[r²SCAN+rVV10] KDySe4(001) (space group P4/nbm) (remark: may be polar): surface energy = 0.9 J/m²
[r2SCAN] ZnInAlTe4(100) (space group I-4): surface energy = 0.4 J/m²
[r²SCAN+U] CuMnVO4(010) (space group Cmcm): surface energy = 0.6 J/m²
[r2SCAN] Zr3ZnN(011) (space group Cmcm): surface energy = 1.9 J/m²